Relaxed structures from a DFT study of interstitial C at the Si core of the basal 90° Shockley partial in SiC (P63mc)

They can include metastable forms and reference structures, such as a clean host or a free molecule. Learned potentials proposed many of the starting structures, and made any amorphous part.

The defect in the dipole's cell (C449Si448), relaxed in r2SCAN:
897
Lattice="19.5304 -20.1947 -1.4829 17.7455 20.1947 1.5496 0 0 12.3107" pbc="T T T"
C 7.011 -2.979 -0.084
Si 5.333 -2.253 -0.101
C 19.101 -17.97 -0.02
Si 20.9 -17.346 -0.025
C 20.983 -15.452 -0.004
C 15.69 -15.424 -0.002
Si 17.464 -14.801 0
Si 22.776 -14.828 0
C 17.501 -12.907 0.018
C 22.815 -12.923 0.025
Si 15.739 -12.275 0.02
Si 21.043 -12.286 0.023
Si 26.39 -12.318 0.047
C 10.43 -10.414 0.024
C 15.738 -10.395 0.035
C 21.054 -10.391 0.04
Si 13.965 -9.778 0.035
Si 19.275 -9.759 0.041
Si 24.621 -9.75 0.049
C 8.649 -7.95 0.003
Si 10.422 -7.356 0.037
C 31.822 -5.328 0.046
Si 6.936 -4.852 -0.033
Si 28.188 -4.593 0.049
C 33.746 -2.818 0.014
C 28.183 -2.616 0.03
Si 31.981 -2.16 0.008
C 26.401 -10.402 0.053
C 13.943 -7.899 0.051
C 19.254 -7.862 0.058
C 24.619 -7.834 0.062
C 29.98 -7.842 0.064
Si 15.699 -7.258 0.059
Si 21.027 -7.229 0.062
Si 26.405 -7.185 0.065
C 10.414 -5.507 0.061
C 15.647 -5.375 0.081
C 20.975 -5.337 0.078
C 26.393 -5.269 0.079
Si 12.141 -4.818 0.083
Si 17.395 -4.727 0.083
Si 22.747 -4.691 0.078
C 12.085 -2.934 0.129
C 17.278 -2.835 0.102
C 22.634 -2.795 0.091
Si 15.482 -2.219 0.116
Si 20.804 -2.187 0.095
Si 26.229 -2.088 0.11
C 15.252 -0.334 0.141
C 20.585 -0.302 0.103
Si 18.773 0.323 0.107
Si 10.321 -2.408 0.155
Si 13.426 0.278 0.192
Si 24.045 0.37 0.161
C 25.826 -0.228 0.316
C 9.897 -0.574 0.451
C 8.309 -0.559 1.101
Si 7.891 -2.391 1.442
C 2.93 -0.318 1.421
C 29.626 -0.202 1.376
Si 4.758 0.292 1.371
C 4.937 2.183 1.434
Si 6.777 2.766 1.44
Si 18.242 -17.334 1.521
C 23.656 -15.473 1.535
C 18.327 -15.442 1.536
Si 14.835 -14.775 1.538
Si 20.11 -14.812 1.538
Si 7.768 -7.349 1.537
C 7.781 -5.494 1.521
C 4.437 -2.875 1.451
Si 2.713 -2.214 1.457
Si 34.669 -2.187 1.547
Si 29.21 -2.062 1.531
C 34.871 -0.292 1.528
Si 36.679 0.333 1.523
Si 31.41 0.383 1.47
C 31.589 2.273 1.523
Si 33.362 2.882 1.53
Si 28.168 3.029 1.531
C 6.82 4.674 1.496
C 28.179 4.874 1.546
Si 29.95 5.455 1.547
Si 10.433 10.429 1.55
C 15.801 12.308 1.536
C 21.1 12.285 1.535
Si 17.585 12.932 1.532
Si 22.872 12.889 1.534
Si 12.246 12.965 1.539
C 17.645 14.824 1.513
C 22.909 14.765 1.512
Si 14.105 15.479 1.517
Si 19.435 15.452 1.505
C 19.554 17.349 1.477
Si 17.81 17.995 1.483
C 14.858 -12.893 1.556
C 20.152 -12.913 1.558
C 25.489 -12.948 1.579
Si 13.093 -12.27 1.556
Si 18.385 -12.282 1.56
Si 23.713 -12.296 1.569
C 13.09 -10.404 1.57
C 18.39 -10.393 1.577
C 23.727 -10.391 1.584
Si 11.315 -9.805 1.566
Si 16.616 -9.763 1.578
Si 21.944 -9.755 1.583
Si 27.293 -9.753 1.596
C 11.304 -7.944 1.576
C 16.591 -7.874 1.595
C 21.93 -7.852 1.599
C 27.3 -7.827 1.603
Si 13.056 -7.297 1.592
Si 18.355 -7.242 1.6
Si 23.709 -7.213 1.602
Si 29.084 -7.18 1.597
C 13.021 -5.423 1.617
C 18.298 -5.354 1.618
C 23.667 -5.314 1.616
C 29.098 -5.246 1.592
Si 9.544 -4.917 1.601
Si 14.755 -4.752 1.625
Si 20.058 -4.713 1.619
Si 25.448 -4.657 1.619
Si 30.928 -4.667 1.578
C 19.937 -2.82 1.632
C 25.349 -2.76 1.646
C 31.001 -2.766 1.554
Si 18.127 -2.201 1.639
Si 23.485 -2.164 1.64
C 17.915 -0.316 1.646
C 10.51 2.084 1.647
C 15.936 2.202 1.64
C 21.244 2.232 1.625
C 26.428 2.4 1.61
Si 12.303 2.768 1.644
Si 17.698 2.838 1.625
Si 22.98 2.883 1.616
C 12.237 4.67 1.602
C 17.613 4.727 1.6
C 22.918 4.766 1.593
Si 8.627 5.285 1.562
Si 14.021 5.33 1.598
Si 19.377 5.367 1.592
Si 24.66 5.438 1.579
C 8.637 7.215 1.557
C 13.993 7.237 1.576
C 19.339 7.26 1.574
C 24.643 7.306 1.57
C 29.955 7.323 1.564
Si 12.206 7.86 1.57
Si 17.558 7.88 1.573
Si 22.868 7.899 1.57
Si 28.181 7.924 1.565
C 12.21 9.772 1.554
C 17.551 9.771 1.556
C 22.857 9.77 1.558
Si 15.777 10.406 1.553
Si 21.089 10.399 1.553
Si 26.399 10.382 1.562
C 9.558 -3.087 1.665
C 14.653 -2.859 1.654
Si 12.869 -2.26 1.677
C 23.197 -0.282 1.676
Si 16.103 0.309 1.668
Si 21.402 0.339 1.652
C 12.577 -0.378 1.759
Si 26.616 0.553 1.836
Si 10.705 0.185 1.89
Si 7.492 0.206 2.749
Si 28.798 0.56 2.837
C 5.619 -0.36 2.88
Si 6.936 -4.852 3.045
C 7.012 -2.979 2.994
Si 5.333 -2.253 2.977
C 32.192 -0.26 3.044
Si 2.071 0.321 2.97
C 7.685 2.104 2.969
C 2.239 2.212 2.991
Si 4.055 2.825 2.982
Si 5.93 5.331 3.037
C 20.29 14.808 3.049
Si 22.071 15.423 3.043
C 16.895 17.363 3.029
C 19.099 -17.97 3.057
Si 20.899 -17.346 3.052
C 20.983 -15.452 3.073
C 15.688 -15.424 3.075
Si 17.463 -14.801 3.078
Si 22.776 -14.828 3.078
C 17.5 -12.907 3.096
C 22.815 -12.923 3.103
Si 15.739 -12.273 3.097
Si 21.043 -12.287 3.101
Si 26.389 -12.317 3.125
C 10.43 -10.414 3.102
C 15.738 -10.395 3.113
C 21.053 -10.392 3.118
C 26.4 -10.4 3.131
Si 13.965 -9.777 3.113
Si 19.274 -9.76 3.119
Si 24.621 -9.75 3.127
C 8.649 -7.95 3.082
C 13.944 -7.899 3.129
C 19.252 -7.863 3.136
C 24.617 -7.834 3.139
C 29.975 -7.83 3.138
Si 10.422 -7.355 3.115
Si 15.699 -7.257 3.137
Si 21.024 -7.231 3.14
Si 26.402 -7.185 3.142
C 10.414 -5.507 3.139
C 31.812 -5.317 3.122
Si 28.179 -4.586 3.124
C 33.727 -2.808 3.09
C 28.16 -2.609 3.099
Si 31.953 -2.152 3.085
Si 34.015 0.35 3.061
C 34.2 2.239 3.07
C 29.009 2.4 3.053
Si 9.545 2.691 3.139
Si 30.769 2.948 3.06
Si 25.562 2.984 3.129
C 9.528 4.624 3.118
C 14.935 4.709 3.143
C 20.271 4.741 3.135
C 25.543 4.839 3.121
C 30.812 4.819 3.083
Si 11.321 5.294 3.131
Si 16.709 5.353 3.136
Si 22.024 5.389 3.126
Si 27.301 5.47 3.093
C 11.312 7.216 3.111
C 16.672 7.252 3.115
C 21.994 7.273 3.111
C 27.295 7.329 3.103
Si 9.531 7.861 3.097
Si 14.885 7.871 3.112
Si 20.218 7.887 3.111
Si 25.52 7.919 3.105
C 9.539 9.781 3.088
C 14.884 9.77 3.095
C 20.207 9.77 3.095
C 25.512 9.778 3.102
Si 13.107 10.413 3.091
Si 18.438 10.405 3.091
Si 23.738 10.389 3.095
C 13.13 12.324 3.08
C 18.458 12.3 3.073
C 23.74 12.261 3.078
Si 14.922 12.943 3.074
Si 20.235 12.92 3.07
C 14.979 14.839 3.059
Si 16.78 15.465 3.05
C 15.648 -5.374 3.159
C 20.969 -5.34 3.156
C 26.385 -5.266 3.153
Si 12.141 -4.818 3.16
Si 17.396 -4.726 3.161
Si 22.739 -4.697 3.159
C 12.085 -2.934 3.207
C 17.281 -2.833 3.181
C 22.614 -2.803 3.175
Si 10.321 -2.408 3.233
Si 15.484 -2.218 3.194
Si 20.787 -2.187 3.174
Si 26.214 -2.103 3.18
C 15.255 -0.333 3.22
C 20.547 -0.304 3.18
Si 18.753 0.323 3.184
Si 23.995 0.374 3.221
C 13.245 2.17 3.195
C 18.597 2.217 3.167
C 23.86 2.267 3.163
Si 15.018 2.817 3.176
Si 20.346 2.856 3.157
C 25.806 -0.237 3.286
Si 13.427 0.278 3.27
C 9.897 -0.574 3.529
C 8.31 -0.559 4.179
Si 4.758 0.292 4.448
C 4.437 -2.875 4.529
Si 7.891 -2.391 4.52
Si 2.713 -2.214 4.535
C 2.93 -0.318 4.498
C 29.46 -0.166 4.495
C 4.937 2.183 4.512
Si 6.777 2.766 4.518
C 18.004 19.891 4.54
Si 18.241 -17.333 4.598
C 23.656 -15.473 4.613
C 18.327 -15.441 4.614
Si 14.838 -14.77 4.618
Si 20.11 -14.812 4.616
C 14.86 -12.89 4.634
C 20.152 -12.913 4.637
Si 13.094 -12.27 4.635
Si 18.385 -12.282 4.638
Si 23.713 -12.296 4.647
C 13.09 -10.404 4.648
Si 11.315 -9.805 4.644
Si 7.768 -7.349 4.615
C 7.781 -5.494 4.599
C 30.974 -2.744 4.632
Si 34.664 -2.185 4.622
Si 29.166 -2.055 4.624
C 34.867 -0.291 4.595
Si 36.676 0.333 4.596
Si 31.351 0.404 4.564
C 31.576 2.283 4.601
Si 33.357 2.883 4.609
Si 28.186 3.019 4.612
C 6.82 4.674 4.574
C 28.177 4.865 4.625
Si 8.627 5.284 4.639
Si 29.951 5.453 4.627
C 8.636 7.215 4.634
C 24.64 7.313 4.645
C 29.954 7.321 4.642
Si 12.205 7.861 4.648
Si 22.866 7.902 4.647
Si 28.181 7.924 4.643
C 12.208 9.774 4.632
C 17.551 9.771 4.634
C 22.856 9.771 4.636
Si 10.431 10.434 4.626
Si 15.777 10.407 4.631
Si 21.088 10.4 4.631
Si 26.399 10.383 4.641
C 15.802 12.309 4.614
C 21.1 12.286 4.612
Si 17.586 12.932 4.61
Si 22.872 12.889 4.612
Si 12.243 12.972 4.616
C 17.646 14.825 4.591
C 22.909 14.765 4.59
Si 14.097 15.485 4.594
Si 19.436 15.452 4.583
C 19.554 17.35 4.554
Si 17.81 17.995 4.56
C 25.488 -12.948 4.656
C 18.39 -10.393 4.655
C 23.726 -10.391 4.662
Si 16.616 -9.763 4.656
Si 21.944 -9.755 4.661
Si 27.292 -9.75 4.674
C 11.304 -7.944 4.654
C 16.591 -7.874 4.673
C 21.929 -7.852 4.676
C 27.297 -7.822 4.681
Si 13.056 -7.297 4.67
Si 18.355 -7.241 4.678
Si 23.708 -7.212 4.681
Si 29.081 -7.175 4.675
C 13.021 -5.423 4.695
C 18.299 -5.353 4.697
C 23.664 -5.314 4.696
C 29.09 -5.237 4.668
Si 9.544 -4.917 4.679
Si 14.755 -4.751 4.703
Si 20.059 -4.712 4.7
Si 25.444 -4.657 4.697
Si 30.917 -4.656 4.655
C 9.558 -3.087 4.743
C 14.654 -2.859 4.732
C 19.937 -2.818 4.718
C 25.338 -2.762 4.713
Si 18.127 -2.2 4.722
Si 23.471 -2.159 4.716
C 17.916 -0.315 4.733
C 23.146 -0.279 4.728
Si 21.373 0.34 4.717
C 10.51 2.084 4.725
C 15.935 2.202 4.719
C 21.234 2.234 4.698
C 26.435 2.382 4.671
Si 12.304 2.768 4.722
Si 17.697 2.838 4.705
Si 22.966 2.89 4.689
C 12.237 4.67 4.679
C 17.613 4.727 4.679
C 22.914 4.771 4.666
Si 14.021 5.33 4.676
Si 19.376 5.368 4.672
Si 24.654 5.449 4.65
C 13.993 7.238 4.654
C 19.339 7.26 4.653
Si 17.558 7.88 4.651
Si 12.869 -2.26 4.755
C 12.578 -0.378 4.837
Si 16.104 0.309 4.751
Si 26.446 0.553 4.81
Si 10.705 0.185 4.968
Si 7.492 0.206 5.827
C 5.62 -0.36 5.958
Si 2.071 0.321 6.046
C 7.685 2.104 6.047
C 19.101 -17.97 6.133
Si 20.9 -17.346 6.129
Si 6.936 -4.852 6.123
C 7.012 -2.979 6.072
Si 5.333 -2.254 6.055
C 32.201 -0.258 6.1
Si 34.017 0.35 6.126
Si 28.826 0.59 6.108
C 2.239 2.212 6.068
C 34.198 2.24 6.146
C 29.03 2.428 6.147
Si 4.055 2.825 6.059
Si 30.782 2.961 6.15
Si 5.93 5.331 6.114
Si 14.921 12.944 6.15
Si 20.235 12.92 6.148
C 14.977 14.842 6.133
C 20.29 14.808 6.126
Si 22.071 15.423 6.121
Si 16.778 15.466 6.126
C 16.892 17.364 6.104
C 20.983 -15.452 6.151
C 15.69 -15.423 6.154
Si 17.464 -14.8 6.157
Si 22.776 -14.828 6.155
C 17.501 -12.907 6.174
C 22.815 -12.922 6.18
Si 15.738 -12.275 6.176
Si 21.043 -12.286 6.18
Si 26.389 -12.317 6.202
C 10.43 -10.415 6.18
C 15.738 -10.395 6.192
C 21.054 -10.39 6.197
C 26.4 -10.4 6.208
Si 13.965 -9.777 6.191
Si 19.275 -9.758 6.197
Si 24.621 -9.748 6.205
C 8.65 -7.95 6.159
C 13.944 -7.899 6.207
C 19.254 -7.861 6.214
C 24.618 -7.831 6.217
C 29.977 -7.834 6.21
Si 10.422 -7.356 6.192
Si 15.699 -7.257 6.215
Si 21.027 -7.228 6.218
Si 26.401 -7.178 6.223
C 10.414 -5.507 6.216
C 15.648 -5.374 6.237
C 20.975 -5.335 6.236
C 26.384 -5.254 6.235
C 31.813 -5.317 6.191
Si 12.141 -4.818 6.238
Si 17.396 -4.726 6.24
Si 22.747 -4.688 6.244
Si 28.178 -4.581 6.211
C 33.728 -2.808 6.163
C 28.155 -2.597 6.19
Si 31.953 -2.151 6.161
C 25.651 -0.256 6.216
C 18.6 2.217 6.247
C 23.848 2.277 6.226
Si 9.545 2.691 6.216
Si 20.35 2.855 6.239
Si 25.545 3.012 6.197
C 9.528 4.624 6.196
C 14.935 4.709 6.221
C 20.274 4.741 6.214
C 30.818 4.828 6.165
C 25.539 4.855 6.181
Si 11.32 5.294 6.209
Si 16.709 5.353 6.215
Si 22.027 5.389 6.207
Si 27.303 5.469 6.172
C 11.311 7.217 6.188
C 16.672 7.252 6.193
C 21.995 7.273 6.19
C 27.297 7.328 6.18
Si 9.531 7.862 6.173
Si 14.885 7.871 6.19
Si 20.219 7.887 6.189
Si 25.52 7.915 6.185
C 9.538 9.784 6.163
C 14.884 9.771 6.172
C 20.208 9.77 6.173
C 25.512 9.774 6.18
Si 13.106 10.414 6.168
Si 18.438 10.405 6.169
Si 23.739 10.388 6.173
C 13.129 12.326 6.154
C 18.459 12.3 6.151
C 23.741 12.261 6.156
C 12.085 -2.934 6.284
C 17.28 -2.834 6.26
C 22.63 -2.791 6.266
Si 10.321 -2.408 6.31
Si 15.483 -2.218 6.273
Si 20.797 -2.183 6.261
Si 26.2 -2.09 6.252
C 15.254 -0.334 6.3
C 20.568 -0.299 6.274
Si 13.427 0.278 6.349
Si 18.764 0.324 6.271
Si 23.935 0.38 6.269
C 13.245 2.17 6.273
Si 15.018 2.817 6.255
C 9.897 -0.575 6.607
C 8.309 -0.559 7.257
Si 26.737 0.636 7.338
Si 4.758 0.292 7.525
C 4.437 -2.875 7.606
Si 7.891 -2.391 7.597
Si 2.713 -2.214 7.612
C 2.929 -0.318 7.575
C 29.639 -0.193 7.611
C 4.937 2.183 7.589
Si 6.777 2.766 7.595
C 19.554 17.35 7.631
Si 17.809 17.995 7.636
C 18.003 19.891 7.613
Si 18.246 -17.333 7.676
C 23.657 -15.472 7.69
C 18.329 -15.441 7.692
Si 14.831 -14.78 7.696
Si 20.111 -14.812 7.694
C 14.857 -12.896 7.711
C 20.153 -12.913 7.714
C 25.489 -12.948 7.734
Si 13.094 -12.269 7.713
Si 18.385 -12.281 7.716
Si 23.714 -12.295 7.724
C 13.09 -10.404 7.726
C 18.391 -10.393 7.733
C 23.727 -10.39 7.739
Si 11.315 -9.805 7.722
Si 16.616 -9.763 7.734
Si 21.946 -9.752 7.739
C 11.304 -7.944 7.732
Si 7.768 -7.349 7.692
Si 13.056 -7.297 7.747
Si 29.086 -7.183 7.747
C 7.781 -5.494 7.676
C 29.103 -5.259 7.739
Si 30.927 -4.667 7.732
C 31.001 -2.766 7.707
Si 34.667 -2.187 7.696
Si 29.196 -2.064 7.725
C 34.872 -0.292 7.665
Si 36.679 0.333 7.669
Si 31.416 0.388 7.655
C 31.587 2.278 7.685
C 26.428 2.411 7.69
Si 33.361 2.884 7.691
Si 28.178 3.03 7.7
C 6.82 4.674 7.651
C 22.92 4.77 7.746
C 28.182 4.874 7.71
Si 8.627 5.285 7.717
Si 24.665 5.431 7.739
Si 29.952 5.455 7.709
C 8.636 7.216 7.711
C 13.993 7.238 7.732
C 19.34 7.26 7.731
C 24.645 7.301 7.727
C 29.956 7.323 7.721
Si 12.205 7.861 7.725
Si 17.558 7.88 7.729
Si 22.87 7.896 7.727
Si 28.182 7.923 7.722
C 12.209 9.774 7.708
C 17.551 9.771 7.711
C 22.858 9.768 7.714
Si 10.432 10.433 7.701
Si 15.777 10.407 7.708
Si 21.09 10.398 7.709
Si 26.399 10.382 7.719
C 15.802 12.309 7.69
C 21.101 12.284 7.69
Si 17.585 12.932 7.686
Si 22.873 12.888 7.69
Si 12.243 12.972 7.689
C 17.645 14.825 7.667
C 22.91 14.764 7.668
Si 14.097 15.486 7.669
Si 19.435 15.452 7.66
Si 27.293 -9.751 7.75
C 16.591 -7.874 7.751
C 21.935 -7.846 7.754
C 27.3 -7.825 7.756
Si 18.356 -7.241 7.756
Si 23.716 -7.203 7.76
C 13.021 -5.424 7.773
C 18.3 -5.353 7.775
C 23.681 -5.299 7.776
Si 9.544 -4.917 7.756
Si 14.755 -4.752 7.78
Si 20.06 -4.711 7.778
Si 25.466 -4.625 7.793
C 9.558 -3.087 7.821
C 14.653 -2.859 7.81
C 19.939 -2.818 7.797
C 25.381 -2.706 7.817
Si 12.869 -2.26 7.833
Si 18.129 -2.201 7.8
Si 23.51 -2.142 7.812
C 17.919 -0.315 7.813
C 23.22 -0.264 7.844
Si 16.105 0.309 7.829
Si 21.415 0.343 7.82
C 10.51 2.084 7.803
C 15.937 2.202 7.798
C 21.245 2.234 7.78
Si 12.303 2.768 7.8
Si 17.699 2.838 7.784
Si 22.979 2.889 7.774
C 12.237 4.67 7.757
C 17.614 4.727 7.757
Si 14.02 5.33 7.754
Si 19.378 5.367 7.751
C 12.577 -0.378 7.915
Si 10.705 0.185 8.046
C 27.189 -0.216 8.805
Si 7.491 0.206 8.905
C 5.618 -0.36 9.035
C 7.011 -2.979 9.149
Si 5.333 -2.253 9.132
Si 2.071 0.321 9.123
C 7.684 2.104 9.124
C 2.24 2.212 9.145
Si 4.055 2.825 9.137
C 19.104 -17.97 9.212
Si 20.902 -17.346 9.207
C 20.984 -15.452 9.229
C 15.69 -15.425 9.231
Si 17.464 -14.801 9.233
Si 22.777 -14.827 9.233
C 8.649 -7.951 9.237
Si 6.935 -4.852 9.2
C 33.742 -2.817 9.242
Si 31.974 -2.16 9.236
C 32.255 -0.269 9.188
Si 34.043 0.346 9.21
Si 28.848 0.47 9.156
C 34.208 2.238 9.225
C 28.988 2.356 9.231
Si 30.754 2.93 9.229
C 30.808 4.808 9.243
Si 5.93 5.331 9.191
C 9.539 9.783 9.24
C 14.884 9.771 9.249
Si 13.106 10.413 9.244
Si 18.439 10.404 9.247
C 13.129 12.325 9.23
C 18.459 12.3 9.228
C 23.741 12.26 9.234
Si 14.921 12.943 9.226
Si 20.235 12.919 9.225
C 14.977 14.84 9.208
C 20.29 14.808 9.203
Si 22.071 15.423 9.198
Si 16.778 15.465 9.203
C 16.894 17.363 9.179
C 17.501 -12.908 9.251
C 22.816 -12.922 9.258
Si 15.738 -12.276 9.253
Si 21.044 -12.285 9.257
Si 26.39 -12.317 9.28
C 10.431 -10.414 9.257
C 15.738 -10.396 9.268
C 21.055 -10.39 9.273
C 26.401 -10.401 9.286
Si 13.966 -9.777 9.268
Si 19.276 -9.758 9.275
Si 24.622 -9.748 9.282
C 13.944 -7.899 9.284
C 19.255 -7.861 9.291
C 24.62 -7.833 9.295
C 29.978 -7.837 9.29
Si 10.422 -7.356 9.27
Si 15.699 -7.258 9.292
Si 21.029 -7.227 9.296
Si 26.405 -7.181 9.299
C 10.414 -5.507 9.294
C 15.647 -5.374 9.315
C 20.977 -5.335 9.312
C 26.401 -5.267 9.313
C 31.819 -5.326 9.271
Si 12.14 -4.818 9.316
Si 17.396 -4.727 9.317
Si 22.75 -4.686 9.318
Si 28.216 -4.621 9.299
C 17.279 -2.835 9.337
C 22.635 -2.792 9.338
C 28.249 -2.721 9.293
Si 20.805 -2.186 9.336
Si 26.37 -2.009 9.314
Si 18.772 0.324 9.348
C 18.606 2.216 9.325
C 23.864 2.279 9.308
Si 9.544 2.691 9.294
Si 15.019 2.817 9.332
Si 20.357 2.853 9.317
Si 25.585 2.929 9.287
C 9.528 4.624 9.274
C 14.935 4.709 9.298
C 20.276 4.74 9.293
C 25.558 4.809 9.268
Si 11.32 5.294 9.287
Si 16.709 5.353 9.292
Si 22.03 5.385 9.286
Si 27.303 5.467 9.253
C 11.311 7.217 9.265
C 16.672 7.252 9.271
C 21.996 7.27 9.268
C 27.296 7.328 9.259
Si 9.531 7.862 9.251
Si 14.885 7.871 9.268
Si 20.22 7.885 9.267
Si 25.522 7.915 9.262
C 20.209 9.769 9.25
C 25.513 9.774 9.258
Si 23.739 10.387 9.25
C 12.084 -2.934 9.362
Si 10.321 -2.408 9.388
Si 15.483 -2.219 9.35
C 15.254 -0.334 9.377
C 20.579 -0.302 9.351
Si 13.427 0.278 9.426
Si 24.114 0.401 9.368
C 13.245 2.17 9.35
C 25.886 -0.195 9.647
C 9.896 -0.575 9.684
C 8.309 -0.559 10.334
Si 4.757 0.292 10.603
C 4.436 -2.875 10.684
Si 7.89 -2.391 10.675
Si 2.712 -2.214 10.69
C 2.928 -0.318 10.654
C 29.68 -0.226 10.661
Si 31.44 0.374 10.725
C 4.937 2.183 10.667
Si 6.777 2.766 10.673
C 6.82 4.674 10.729
C 17.645 14.824 10.745
C 22.909 14.764 10.745
Si 14.102 15.48 10.747
Si 19.435 15.452 10.738
C 19.554 17.349 10.708
Si 17.81 17.995 10.713
C 18.004 19.891 10.69
Si 18.246 -17.333 10.753
C 23.657 -15.472 10.768
C 18.329 -15.441 10.769
Si 14.835 -14.776 10.772
Si 20.111 -14.812 10.771
C 14.859 -12.893 10.789
C 20.152 -12.913 10.791
C 25.489 -12.948 10.812
Si 13.094 -12.27 10.789
Si 18.385 -12.282 10.793
Si 23.714 -12.296 10.802
C 13.09 -10.404 10.803
C 18.391 -10.393 10.81
C 23.727 -10.391 10.817
Si 11.315 -9.805 10.799
Si 16.616 -9.764 10.811
Si 21.946 -9.753 10.816
Si 27.293 -9.753 10.829
C 11.304 -7.944 10.809
C 16.591 -7.874 10.828
C 21.933 -7.85 10.832
C 27.301 -7.829 10.835
Si 7.768 -7.349 10.77
Si 13.056 -7.297 10.825
Si 18.356 -7.241 10.833
Si 23.714 -7.207 10.835
Si 29.09 -7.192 10.837
C 7.781 -5.494 10.754
C 23.677 -5.309 10.849
C 29.113 -5.277 10.838
Si 9.544 -4.917 10.834
Si 30.937 -4.679 10.815
C 31.029 -2.78 10.796
Si 34.673 -2.189 10.777
Si 29.242 -2.095 10.779
C 34.886 -0.294 10.752
Si 36.685 0.332 10.751
C 31.589 2.269 10.76
Si 22.991 2.881 10.849
Si 33.362 2.881 10.765
Si 28.171 3.019 10.778
C 12.237 4.67 10.834
C 17.615 4.727 10.834
C 22.923 4.765 10.826
C 28.182 4.87 10.783
Si 8.627 5.285 10.794
Si 14.02 5.33 10.832
Si 19.379 5.367 10.827
Si 24.669 5.424 10.807
Si 29.95 5.452 10.784
C 8.637 7.216 10.789
C 13.993 7.237 10.809
C 19.34 7.259 10.808
C 24.646 7.297 10.8
C 29.956 7.321 10.798
Si 12.205 7.861 10.802
Si 17.559 7.88 10.806
Si 22.871 7.894 10.803
Si 28.182 7.923 10.798
C 12.209 9.773 10.786
C 17.552 9.771 10.789
C 22.858 9.767 10.791
Si 10.432 10.431 10.78
Si 15.777 10.406 10.785
Si 21.09 10.398 10.786
Si 26.399 10.382 10.796
C 15.801 12.308 10.768
C 21.101 12.284 10.768
Si 17.585 12.931 10.764
Si 22.872 12.888 10.768
Si 12.244 12.967 10.768
C 13.021 -5.424 10.85
C 18.299 -5.354 10.851
Si 14.754 -4.752 10.858
Si 20.06 -4.712 10.854
Si 25.466 -4.639 10.855
C 9.558 -3.087 10.898
C 14.652 -2.86 10.887
C 19.939 -2.82 10.87
C 25.396 -2.752 10.869
Si 12.868 -2.26 10.91
Si 18.13 -2.202 10.875
Si 23.535 -2.155 10.867
C 17.92 -0.317 10.886
C 23.264 -0.271 10.897
Si 16.106 0.308 10.905
Si 21.444 0.338 10.88
C 10.509 2.084 10.88
C 15.938 2.202 10.874
C 21.255 2.231 10.856
C 26.439 2.394 10.857
Si 12.303 2.768 10.877
Si 17.7 2.838 10.86
C 12.576 -0.378 10.992
Si 10.704 0.185 11.123
Si 26.615 0.56 11.179
Si 7.491 0.206 11.982
C 5.618 -0.36 12.113
Si 28.841 0.538 12.11
Si 2.071 0.321 12.204
C 7.684 2.104 12.202
C 2.24 2.212 12.224
Si 4.055 2.825 12.215
C 32.258 -0.27 12.27
Si 34.044 0.346 12.29
C 34.208 2.238 12.302
C 29.016 2.395 12.3
Si 30.772 2.944 12.301
C 30.815 4.818 12.318
Si 5.93 5.331 12.269
Si 27.302 5.47 12.325
C 11.312 7.217 12.343
C 16.672 7.252 12.348
C 21.996 7.271 12.345
C 27.296 7.33 12.335
Si 9.532 7.861 12.329
Si 14.885 7.871 12.345
Si 20.22 7.886 12.344
Si 25.521 7.913 12.338
C 9.54 9.782 12.32
C 14.884 9.77 12.327
C 20.208 9.769 12.328
C 25.512 9.774 12.334
Si 13.106 10.412 12.323
Si 18.438 10.404 12.324
Si 23.739 10.388 12.328
C 13.129 12.323 12.31
C 18.458 12.3 12.306
C 23.74 12.26 12.311
Si 14.921 12.942 12.305
Si 20.235 12.919 12.303
C 14.979 14.837 12.289
C 20.29 14.808 12.281
Si 22.07 15.423 12.276
Si 16.78 15.464 12.282
C 16.898 17.361 12.259
C 13.244 2.17 12.427
C 18.606 2.216 12.4
C 23.866 2.264 12.399
Si 9.544 2.691 12.372
Si 15.018 2.817 12.408
Si 20.357 2.852 12.39
Si 25.565 2.982 12.381
C 9.528 4.624 12.351
C 14.935 4.709 12.375
C 20.276 4.739 12.368
C 25.545 4.839 12.355
Si 11.32 5.294 12.364
Si 16.708 5.353 12.369
Si 22.03 5.386 12.361
C 18.003 19.891 13.774
